[HSE06 on r2SCAN geometries] amorphous InGaZnO4 generated with a cooling rate of 270 K/ps, Zn atom (bonded to 4 O; 3.81 Å from the defect) at interstitial H (charge -1; as H on metal; nearest metals Ga at 1.6 Å, Ga at 2.0 Å, In at 2.6 Å, Zn at 3.5 Å and Zn at 3.5 Å) (remark: such values missed their lab check; a learned potential made the glass; usually not the lowest form at this charge): quadrupole coupling C_Q of ⁶⁷Zn = -24.2 MHz